DFT results

We ran DFT-HSE06 on W on Ge's site in rutile GeO2 [P42/mnm] (charge +1, spin 1/2, about D2h symmetry, nucleus: O with 3 Ge at 1.87 to 1.92 Å, 3.46 Å from the atom with the most spin, mean of 4 alike) and found that its ¹⁷O HFC principal value Aii (lowest in magnitude) is -4.58 MHz, its oxygen-17 hyperfine interaction tensor eigenvalue with the middle absolute value is -5.01 MHz, its ¹⁷O HFC principal value Aii (greatest in magnitude) is -7.83 MHz and its core contribution to the ¹⁷O Fermi contact term is 0.69 MHz.